We ran RPBE on hexagonal YSi2 and found that its density of states within about 0.4 eV of the Fermi energy is 0.525 states/eV per atom.